[rev-vdW-DF2//PBE0-D3(BJ)] gas-phase reaction Al(N(CH3)2)(C2H5)2 → AlH(N(CH3)2)(C2H5) + C2H4 (remark: the same calculation in ωB97M-V missed its lab check): enthalpy change for the reaction at 298 K = 108.7 kJ mol⁻¹
[ωB97M(2)//PBE0-D3(BJ)] gas-phase reaction SnH3Et → SnH4 + C2H4 (remark: not checked against measurements): ΔH(298 K) of reaction = 106.0 kJ mol⁻¹
[CCSD(T)//PBE0-D3(BJ)] gas-phase reaction Ir(EtCp)(chd) + H2 → IrH(chd) + EtCpH, chd: 1,3-cyclohexadiene (remark: not checked against measurements): ΔH(298 K) of reaction = 254.3 kJ mol⁻¹
[CCSD(T)//ωB97X-D3(BJ)] reaction of Zn(C2H5)2 with Si2H6 to form Zn(C2H5)(SiH3) and SiH3CH2CH3 in the gas phase (remark: not checked against measurements): molar reaction enthalpy ΔrH at T = 298 K = -35.2 kJ mol⁻¹
[RPBE//PBE0-D3(BJ)] gas-phase reaction CH3C(CH2)NC(CH3)NC(CH3)CH3 → CH3C(CH3)NC(CH3)NH + CH2CCH2 (remark: not checked against measurements): enthalpy change for the reaction at 298 K = 97.3 kJ mol⁻¹
[PBE0-D3(BJ)//ωB97X-D3(BJ)] oxidative addition Rh(CH2CHCH2)(CO)2(g) + SiH2Cl2(g) → RhH(CH2CHCH2)(SiHCl2)(CO)2(g) (remark: the same calculation in ωB97M-V missed its lab check on transition metals' reaction enthalpies; a species has a lower, rearranged form): molar reaction enthalpy ΔrH at T = 298 K = -40.1 kJ mol⁻¹
[RPBE//PBE0-D3(BJ)] gas-phase reaction SiF3CH3 → SiF3CH2 + H (remark: not checked against measurements): enthalpy change for the reaction at 298 K = 408.2 kJ mol⁻¹
[ωB97M(2)//PBE0-D3(BJ)] gas-phase reaction SiH3(NMe2) → SiH(NMe2) + H2: ΔH(298 K) of reaction = 147.0 kJ mol⁻¹
[r2SCAN-D4//PBE0-D3(BJ)] gas-phase reaction Hf(nPr)(NMe2)3 → HfH(NMe2)3 + propene (remark: not checked against measurements): ΔH(298 K) of reaction = 109.5 kJ mol⁻¹
[r2SCAN-D4//ωB97X-D3(BJ)] homogeneous gas reaction in which GaF3 and AlH3 swap ligands to yield GaHF2 and AlH2F (remark: not checked against measurements): molar reaction enthalpy ΔrH at T = 298 K = -135.9 kJ mol⁻¹
[RPBE//PBE0-D3(BJ)] gas-phase reaction Rh(EtCp)(chd) → Rh(cyclo[CH2CHCHCHCHCH]) + EtCpH, EtCpH: 1-ethylcyclopentadiene, chd: 1,3-cyclohexadiene (remark: not checked against measurements; a ground state's spin is unsure): enthalpy change for the reaction at 298 K = 264.5 kJ mol⁻¹
[RPBE//PBE0-D3(BJ)] gas-phase reaction Mo(PhMe)2 → Mo(cyclo[C(CH2)CHCHCHCHCH])(PhMe) + H (remark: not checked against measurements): enthalpy change for the reaction at 298 K = 327.5 kJ mol⁻¹